When HfNb2C3 (space group C2/m) is calculated with PBE, the minimum nearest-neighbour distance is 2.226 Å.